DFT results

PET-OMat-S (machine-learned potential) predicts that Ti₂Ni₂SiGe (P2₁/m, #11) (pressure: 8 GPa) has a cell volume per atom of 13.0 Å3/atom.

WC predicts that anti-CdI2-type dititanium monoxide has a DOS within ~0.2 eV of E_F of 0.362 states/eV per atom and a mean magnitude of the group velocity on the Fermi surface of 3.726 10⁵ m/s.

rev-vdW-DF2 gives SnPt2S3Se3 (P3m1) (-1.6% biaxial strain in the (0001) plane) a calculated energy gap of 0.55 eV.

MS1 predicts that SrRh₄P₃ (P4/mmm, #123) (remark: doubtful: it includes the strain energy of another functional's geometry) has a formation enthalpy of -0.85 eV per atom.

PET-OMat-S (machine-learned potential) gives InGa₃Al₂N₆ (R3, #146) (-3% (112̄0) biaxial strain) an energy relative to the unstrained structure of 23.60 meV/atom and a mean in-plane stress (negative in compression) of -10.84 GPa.

PET-MAD-S 1.6 (machine-learned potential) gives Hg₄Cd₂SeTe₅ (Cm, #8) a cell volume per atom of 34.4 Å3/atom.

rigid-ion Morse (force field) predicts that SnSi₂O₆ (C222, #21) (ordered, space group P2, 33% unlike pairs) has a cell volume per atom of 16.5 Å3/atom.

MACE-MPA-0 (machine-learned potential) gives Pb₂Zn₂STe₃ (C2/m, #12) a formation enthalpy of -0.33 eV per atom.

OFR2 predicts that RhCu₇ (Fm3̄m, #225) (remark: doubtful: it includes the strain energy of another functional's geometry) has a formation enthalpy of 0.01 eV per atom.

SevenNet-0 (machine-learned potential) gives SrMgAl₃ (I4̄m2, #119) an elastic stiffness constant C44 of 18.30 GPa, a VRH Poisson's ratio of 0.339, an aggregate compressional wave velocity V_P of 4.809 km s⁻¹, a S-wave velocity of the polycrystalline material of 2.373 km s⁻¹ and a Debye temperature (elastic) of 275.8 K.

WC gives Sb₆TeSe₃ (Pm, #6) (+1.2% (100) biaxial strain) a calculated energy gap of 0.00 eV.

DFT (PBEsol) predicts that HfTiFe₃Sb₂ (P1, #1) has a formation enthalpy of -0.44 eV per atom.

SCAN gives Mn₄CuGaC₂ (P6̄m2, #187) a DOS within ~0.2 eV of E_F of 0.314 states/eV per atom, a spin polarisation near the Fermi level of -46.47 % and a maximum atom-resolved spin moment of 2.881 μB.

DFT (PBEsol) gives Co₃Ni₈ (C2/m, #12) a DOS within ~0.4 eV of E_F of 1.237 states/eV per atom, a spin polarisation near the Fermi level of -70.73 % and a maximum atom-resolved spin moment of 1.784 μB.

MACE-MPA-0 (machine-learned potential) gives ZnAl₂GeO₆ (P6̄m2, #187) a cell volume per atom of 11.0 Å3/atom.

AFQMC predicts that NaAlS2 (R-3m) has an energy of cohesion of 3.825 eV per atom.